Calculated properties

As2 Cd2 Eu1 (space group P-3m1) by LDA (VWN) → maximum local spin moment 6.753 Bohr magnetons
Cd1 Mg2 Te5 Zn2 (space group Imm2) by r2SCAN meta-GGA → lowest Γ-point phonon frequency excluding acoustic modes (imaginary reported as negative) 33.34 cm^-1
GdFeO3-type lanthanum titanium trioxide by DFT (PBE) → DOS within ~0.4 eV of E_F 0.473 states/eV per atom
H6 Sn2 Zn1 (space group I4/mmm) by PET-MAD-S 1.6 (machine-learned potential) (remark: without LO-TO splitting) → highest phonon wavenumber at q = 0 (without LO–TO splitting) 1544 cm^-1